| Formula | Symmetry | Method | Formation enthalpy [eV/atom] |
|---|---|---|---|
| NaBa3Sc2InAs2O5 | I-4m2, no. 119 | r²SCAN | -2.53 |